At the SOGGA level, P substituting for Cu in Ca2CuO3 (Immm) (1 in 5) shows a density of states within about 0.4 eV of the Fermi energy of 0.128 states/eV per atom. At the DFT (PBEsol) level, the neutral Ga(Zr) defect (6-fold site) in hexagonal Zr4GaC3 (P63/mmc, hexagonal) (periodic cell with 48 atoms) shows a density of states within about 0.4 eV of the Fermi energy of 0.262 states/eV per atom. At the DFT (r2SCAN) level, a neutral Ir vacancy in Mg3IrCu2 (P-3m1) (48-atom cell) shows a density of states within about 0.4 eV of the Fermi energy of 0.309 states/eV per atom. At the HISS level, the P(Te) defect in hexagonal Pt2Te (P63/mmc, hexagonal) (1/8 substitution) shows a density of states within about 0.4 eV of the Fermi energy of 0.310 states/eV per atom. At the PBEsol+U level, tetragonal CmCdO2 (P4/mmm, tetragonal) (remark: doubtful) shows a density of states within about 0.4 eV of the Fermi energy of 0.272 states/eV per atom and an electron spin polarization in an energy window around E_F of 5.69 %. At the SOGGA level, Ta substituting for Nb in Nb2Cr3Fe (R-3m) (1 in 8) shows a density of states within about 0.4 eV of the Fermi energy of 1.215 states/eV per atom, an electron spin polarization in an energy window around E_F of 10.50 %, a net spin magnetization integrated over the cell of 8.504 Bohr magnetons and a largest local spin magnetic moment μ_spin of 1.426 Bohr magnetons. According to DFT (r2SCAN), triclinic Y2Pt2Sn3 (P-1, triclinic) has a density of states within about 0.4 eV of the Fermi energy of 0.473 states/eV per atom. According to DFT (r2SCAN), the neutral Ta(Ge) defect (site 1 of 4) in orthorhombic Ta9VGe6 (Amm2, orthorhombic) (periodic cell with 32 atoms) has a density of states within about 0.4 eV of the Fermi energy of 0.565 states/eV per atom. According to r2SCAN+D3(BJ)+SOC, hexagonal TaAg2 (P6/mmm, hexagonal) has a density of states within about 0.4 eV of the Fermi energy of 0.332 states/eV per atom. According to DFT (r2SCAN), the Te(As) defect (site 1 of 2) in monoclinic ordered NbAs0.25P0.75 (Cm, monoclinic) (1/4 substitution) (remark: doubtful: the average over energy may be far from the value at the Fermi level itself, and can even change the other way) has a density of states within about 0.4 eV of the Fermi energy of 0.274 states/eV per atom. At the r2SCAN+rVV10 level, the Cu(Ta) defect (site 2 of 2) in monoclinic tantalum triselenide (TaSe3) (P21/m, monoclinic) (1/8 substitution) shows a density of states within about 0.4 eV of the Fermi energy of 0.191 states/eV per atom. According to DFT (PBEsol), a neutral Sc vacancy (site 2 of 3) in Sc5BiSe4 (Immm) (30-atom cell) has a density of states within about 0.4 eV of the Fermi energy of 0.505 states/eV per atom. At the hybrid DFT (HSE06) level, orthorhombic YIrGa (Pnma, orthorhombic) shows a density of states within about 0.4 eV of the Fermi energy of 0.489 states/eV per atom. At the DFT (r2SCAN) level, the neutral Sb(Se) defect (site 2 of 2) in tetragonal In4SbSe3 (I4/mmm, tetragonal) (periodic cell with 32 atoms) shows a density of states within about 0.4 eV of the Fermi energy of 0.301 states/eV per atom. At the r2SCAN+SOC level, tetragonal Re8CrFeSi6 (I-42m, tetragonal) shows a density of states within about 0.4 eV of the Fermi energy of 0.633 states/eV per atom, a largest local spin magnetic moment μ_spin of 2.279 Bohr magnetons, a largest absolute orbital contribution to an atom's magnetic moment of 0.082 Bohr magnetons and a mixing enthalpy with respect to I4/mcm Re4CrSi3 and I4/mcm Re4FeSi3 of -3.416 meV/atom. At the hybrid DFT (HSE06) level, the Pb(In) defect in tetragonal Au5In (P4/mmm, tetragonal) (1/4 substitution) shows a density of states within about 0.4 eV of the Fermi energy of 0.277 states/eV per atom.